Al5P2As3 [Imm2], on the lattice of Ga5P2As3
functional: HSEsol
calculated smallest direct gap: 2.044 eV

Bi2SeTe2, sheet
functional: GGA-PBEsol
lowest optical phonon at the zone centre (negative if imaginary): 38.80 cm⁻¹

Os2N3F3 [C2]
functional: GGA-PBE
density of states within about 0.2 eV of the Fermi level: 0.291 states/eV per atom

Ru5Ni3 [Pmm2]
functional: PET-OMat-S (machine-learned potential)
bulk modulus: 256 GPa

TaV3C4 [P-6m2]
functional: LDA
volume: 10.9 Å³ per atom

Sn2Te3S [Cm], -3% biaxial strain in the (010) plane
functional: LAK
density of states within about 0.4 eV of the Fermi level: 0.349 states/eV per atom

ZrGe2SiO8 [Cmmm], -1.6% biaxial strain in the (001) plane
functional: PET-MAD-S 1.6+D3(BJ) (machine-learned potential)
energy relative to the unstrained cell: 6.569 meV/atom
mean in-plane stress, positive in tension: -7.029 GPa

HfVTiO6 [P3m1], pressurized to 10 GPa
functional: LDA
volume: 8.9 Å³ per atom